DFT results

When Pt2Al (Pmma) is calculated with r²SCAN, the unscreened plasma energy of free electrons is 1.94 eV, the least unscreened plasma energy over polarisations is 1.68 eV, the lowest plasmon is 18.93 eV, the plasmonic quality −ε1/ε2 at 633 nm is 0.08, the sunlight absorbed by an opaque piece is 40 % and the daylight through a 10 nm film is 15 %.
We ran r²SCAN+rVV10 shifted to the HSE06 gap on C2H12FN6O3P (Cm, monoclinic) and found that its refractive index at 589 nm (along c) is 1.52, its refractive index at 589 nm (along b) is 1.53 and its refractive index at 589 nm (perpendicular to the bc plane) is 1.58.